Calculated properties

According to RPBE, the (101) surface of Cu3AsSe2S2 (space group C2) (remark: on (101), C next to Se, O to As and Cu) has a RPBE energy of CO2 fragments coadsorbed on neighboring sites of 1.87 eV.

According to RPBE, the (110) surface of In5Bi2Te (space group I4/mcm) (remark: on (110), C nearest to Bi, O to In) has a RPBE energy of CO2 fragments coadsorbed on neighboring sites of 1.64 eV.

At the RPBE level, the (111) surface of Li2FeGaO4 (space group P2/m) (remark: on (111), C nearest to Ga, O to Fe) shows a RPBE energy of CO2 fragments coadsorbed on neighboring sites of 2.64 eV.

At the RPBE level, the (010) surface of ScCd5 (space group Cmmm) (remark: on (010), C nearest to Cd, O to Sc) shows a RPBE energy of CO2 fragments coadsorbed on neighboring sites of 0.45 eV.

At the RPBE level, the (11-20) surface of HgIn4As4Se (space group R3m) (remark: on (11−20), C nearest to In, O to As and In) shows a RPBE energy of CO2 fragments coadsorbed on neighboring sites of 1.75 eV.

At the RPBE level, the (100) surface of BaPtGe3 (space group I4mm) (remark: on (100), C nearest to Ge, O to Ba and Ge) shows a RPBE energy of CO2 fragments coadsorbed on neighboring sites of -0.01 eV.

At the RPBE level, the (130) surface of Hf3Cu2Ge3 (space group Cmcm) (remark: on (130), C next to Hf, O to Cu and Hf) shows a RPBE energy of CO2 fragments coadsorbed on neighboring sites of -1.31 eV.

According to RPBE, the (100) surface of In3GaBi4 (space group P-43m) (remark: on (100), C nearest to In, O to Bi and In) has a RPBE energy of CO2 fragments coadsorbed on neighboring sites of 1.89 eV.

According to RPBE, the (116) surface of TiGa2 (space group I41/amd) (remark: on (116), C next to Ga, O to Ti) has a RPBE energy of CO2 fragments coadsorbed on neighboring sites of -0.44 eV.

At the RPBE level, the (110) surface of In7AlSb8 (space group F-43m) (remark: on the In3AlSb4 side of (110), C nearest to In, O to Al and Sb) shows a RPBE energy of CO2 fragments coadsorbed on neighboring sites of 0.49 eV.

At the RPBE level, the (105) surface of CeZnGe2 (space group I4/mmm) (remark: on (105), next to Ce) shows a RPBE energy of CO2 fragments coadsorbed on neighboring sites of -1.86 eV.